Simulation summary

amorphous B65Al19Si10Mg6 oxide by r2SCAN (remark: a learned potential made the glass) → zero-frequency dielectric constant 4.148